Q: What does GGA-PBEsol give for Ag4Cd2Al3 [R-3m]?
A: The magnetic moment per atom is 0.00 μ_B/atom.

Task: estimate the r²SCAN result for Zr₄O [R-3].
Answer: magnetic moment per atom 0.00 μ_B/atom

Q: What does r2SCAN+rVV10 give for Al₁₆Sb₁₉ [R3]?
A: The magnetic moment per atom is 0.00 μ_B/atom.

Q: What does r²SCAN give for Mn10AlSi9N20 [P1]?
A: The magnetic moment per atom is 0.03 μ_B/atom.

Task: estimate the r²SCAN result for Al₈DyLi₄ [I4/mmm] (remark: 4f moments left out).
Answer: magnetic moment per atom 0.00 μ_B/atom

Task: estimate the r²SCAN result for Ac₃CBi [Pnma].
Answer: magnetic moment per atom 0.00 μ_B/atom

Q: What does r2SCAN+rVV10 give for ZnPdB₂O₆ [P2₁/c]?
A: The magnetic moment per atom is 0.00 μ_B/atom.

Q: What does r²SCAN give for Re₂Ba₃O₉ [R-3m] (remark: the magnetic order is undecided)?
A: The magnetic moment per atom is 0.00 μ_B/atom.

Task: estimate the r²SCAN result for In₄IrCa [Pmma].
Answer: magnetic moment per atom 0.00 μ_B/atom

Task: estimate the r2SCAN+rVV10 result for Be₂MgN₂ [P-3m1].
Answer: magnetic moment per atom 0.00 μ_B/atom

Task: estimate the r²SCAN result for Ca15Ru(O2)16 [I4/mmm] (remark: the magnetic order is undecided).
Answer: magnetic moment per atom 0.08 μ_B/atom

Q: What does r2SCANh give for Ga₂₆LaAs₂₇ [F-43m]?
A: The magnetic moment per atom is 0.00 μ_B/atom.